DFT results

1. orthorhombic Ga2CuRh(111) surface (Cmme, #67): r²SCAN γ_surf 1.32 J/m2